r2SCAN meta-GGA predicts that Co3Ni4Pt4 (Immm) has a Co-3d N(EF) per eV per Co atom of 1.01, a Ni-3d N(EF) per eV per Ni atom of 1.14 and a Pt-5d N(EF) per eV per Pt atom of 0.38.
r2SCAN meta-GGA gives Sc2Ag (Pnma) a Sc-3d N(EF) per eV per Sc atom of 0.83 and an Ag-4d N(EF) per eV per Ag atom of 0.047.
r2SCAN meta-GGA predicts that VCuSi (Pnma) has a V-3d N(EF) per eV per V atom of 0.66, a Cu-3d N(EF) per eV per Cu atom of 0.054 and a Si-3p N(EF) per eV per Si atom of 0.091.
r2SCAN meta-GGA gives Sc3Ni2Zn4 (C2/m) a Sc-3d N(EF) per eV per Sc atom of 0.78, a Ni-3d N(EF) per eV per Ni atom of 0.36 and a Zn-3d N(EF) per eV per Zn atom of 0.009.
r2SCAN meta-GGA gives NiSc6Te2 (P-62m) a Sc-3d N(EF) per eV per Sc atom of 1.29, a Ni-3d N(EF) per eV per Ni atom of 0.62, a Te-5s N(EF) per eV per Te atom of 0.005 and a Te-5p N(EF) per eV per Te atom of 0.055.
r2SCAN meta-GGA predicts that Ca3In3NiSi2 (P-62m) has a Ca-3d N(EF) per eV per Ca atom of 0.19, a Ni-3d N(EF) per eV per Ni atom of 0.18, an In-5s N(EF) per eV per In atom of 0.046, an In-5p N(EF) per eV per In atom of 0.26 and a Si-3p N(EF) per eV per Si atom of 0.29.
r2SCAN meta-GGA gives Ag2Cu9La (R-3m) a La-5d N(EF) per eV per La atom of 0.89, a La-4f N(EF) per eV per La atom of 0.10, a Cu-3d N(EF) per eV per Cu atom of 0.11 and an Ag-4d N(EF) per eV per Ag atom of 0.033.
r2SCAN meta-GGA predicts that Au4GaMgSc2 (R-3m) has a Sc-3d N(EF) per eV per Sc atom of 0.80, an Au-5d N(EF) per eV per Au atom of 0.076, a Ga-4s N(EF) per eV per Ga atom of 0.036 and a Ga-4p N(EF) per eV per Ga atom of 0.40.
r2SCAN meta-GGA predicts that Au3Sc5 (P63/mcm) has a Sc-3d N(EF) per eV per Sc atom of 1.52 and an Au-5d N(EF) per eV per Au atom of 0.061.
r2SCAN meta-GGA predicts that NbZn17Zr (R3m) has a Zr-4d N(EF) per eV per Zr atom of 1.22, a Nb-4d N(EF) per eV per Nb atom of 1.82 and a Zn-3d N(EF) per eV per Zn atom of 0.007.
r2SCAN meta-GGA gives Al3AuCuNiZr3 (P-6) a Zr-4d N(EF) per eV per Zr atom of 0.72, a Ni-3d N(EF) per eV per Ni atom of 0.20, a Cu-3d N(EF) per eV per Cu atom of 0.14, an Au-5d N(EF) per eV per Au atom of 0.12 and an Al-3p N(EF) per eV per Al atom of 0.19.
r²SCAN+rVV10 gives ThPu2Se3 (C2/m) a Th-6d N(EF) per eV per Th atom of 0.41, a Th-5f N(EF) per eV per Th atom of 0.29, a Pu-6d N(EF) per eV per Pu atom of 0.23, a Pu-5f N(EF) per eV per Pu atom of 1.16 and a Se-4p N(EF) per eV per Se atom of 0.051.